DFT results

Task: estimate the PBEsol + spin-orbit coupling result for HfSn (P213, cubic).
Answer: energy below which phonons contribute half of the electrical resistivity at 77 K 7.1 meV

Task: estimate the DFT-r2SCAN result for Hf2N (dihafnium nitride) (P-3m1, trigonal).
Answer: energy below which phonons contribute half of the electrical resistivity at 77 K 14 meV

Q: What does DFT-r2SCAN give for ordered Mg0.75Zn0.25Zr3 (P4/mmm, tetragonal)?
A: The energy below which phonons contribute half of the electrical resistivity at 77 K is 13 meV.

Q: What does PBEsol + spin-orbit coupling give for GePt2 (I4/mmm, tetragonal)?
A: The energy below which phonons contribute half of the electrical resistivity at 77 K is 6.5 meV.

Q: What does DFT-r2SCAN give for LaPbPd (P-62m, hexagonal)?
A: The energy below which phonons contribute half of the electrical resistivity at 77 K is 8.8 meV.

Q: What does DFT-r2SCAN give for ZrSb (P213)?
A: The energy below which phonons contribute half of the electrical resistivity at 77 K is 15 meV.

Task: estimate the DFT-r2SCAN result for ScSn2 (I41/amd, tetragonal).
Answer: energy below which phonons contribute half of the electrical resistivity at 77 K 10 meV

Task: estimate the DFT-r2SCAN result for SrPd2Si2 (I4/mmm).
Answer: energy below which phonons contribute half of the electrical resistivity at 77 K 10 meV

Q: What does PBEsol + spin-orbit coupling give for Bi2Ni (C2/m, monoclinic)?
A: The energy below which phonons contribute half of the electrical resistivity at 77 K is 7.9 meV.

Q: What does DFT-r2SCAN give for Si2Zr3 (P4/mbm, tetragonal)?
A: The energy below which phonons contribute half of the electrical resistivity at 77 K is 19 meV.

Q: What does DFT-PBEsol give for Ca4Pd5P5 (Cmcm)?
A: The energy below which phonons contribute half of the electrical resistivity at 77 K is 14 meV.

Task: estimate the PBEsol + spin-orbit coupling result for YTe3 (yttrium tritelluride) (Cmcm, orthorhombic).
Answer: energy below which phonons contribute half of the electrical resistivity at 77 K 12 meV

Task: estimate the PBEsol + spin-orbit coupling result for Pt2In3 (P-3m1).
Answer: energy below which phonons contribute half of the electrical resistivity at 77 K 8.5 meV

Task: estimate the DFT-r2SCAN result for La2RhSi3 (P6/mmm).
Answer: energy below which phonons contribute half of the electrical resistivity at 77 K 13 meV

Q: What does DFT-r2SCAN give for C2NTi3 (Immm, orthorhombic)?
A: The energy below which phonons contribute half of the electrical resistivity at 77 K is 26 meV.

Q: What does DFT-r2SCAN give for CaGe2Ru2 (I4/mmm, tetragonal)?
A: The energy below which phonons contribute half of the electrical resistivity at 77 K is 12 meV.